Simulation summary

Crystal, Space group, Case, Functional, Remark, Result
diamond cubic Si, Fd-3m, "point defect Fe_Si, charge +1, spin 3/2, about Cs symmetry, nucleus: Fe with 4 Si at 2.36 to 2.43 Å, part of the defect and with the most spin", HSE06 hybrid DFT, not fully relaxed; may be spin-contaminated; not a gapped ground state in this method; sensitive to the k-mesh, net unpaired spin inside the atomic Voronoi polyhedron 3.074 electrons; spin-up minus spin-down s occupation in the atom's PAW sphere 0.031 electrons; N_p↑ − N_p↓ in the atom's PAW sphere -0.004 electrons; d-orbital spin population in the atom's PAW sphere 2.929 electrons
4H-SiC, P63mc, "Ni on Si's site, 4H polytype, charge -1, spin 3/2, on the hexagonal site of Si, about C3v symmetry, nucleus: Si with 4 C at 1.85 to 1.90 Å, 3.08 Å from the atom with the most spin, mean of 3 alike", PBEsol on HSE06 geometries, -, net unpaired spin inside the atomic Voronoi polyhedron 0.019 electrons